Computed values

A Sb substitutional on B in c-BP (neutral, 1e20 defects/cm³) was studied in PBEsol (partly with r2SCAN force constants) + T-matrix and Boltzmann transport (remark: the same calculation in r2SCAN missed its lab check; rough, as its electronic state depends on the k-points), where its kL (T = 300 K, boundary scattering length 20 nm) equals 25.5 W/(m K), its kL (T = 300 K, boundary scattering length 100 nm) equals 55.0 W/(m K) and its kL (T = 300 K, boundary scattering length 1000 nm) equals 87.4 W/(m K).

A Si substitutional on Ge in rutile GeO₂ (neutral, 1e20 defects/cm³, averaged over directions) was studied in PBEsol (partly with r2SCAN force constants) + T-matrix and Boltzmann transport (remark: the same calculation in r2SCAN missed its lab check), where its kL (T = 300 K, boundary scattering length 20 nm) equals 13.0 W/(m K), its kL (T = 300 K, boundary scattering length 100 nm) equals 23.0 W/(m K) and its kL (T = 300 K, boundary scattering length 1000 nm) equals 34.5 W/(m K).